formula & symmetry & method & hole mass along an axis tilted 13° from [01−1] [m0] & hole mass along an axis tilted 27° from [1−1−1] [m0] & hole mass along an axis tilted 16° from [111] [m0] \\
\hline
triclinic Tl$_{2}$MnAcCl$_{8}$ & P-1 & r2SCAN+U+rVV10 & 2.0 & 3.5 & 10 \\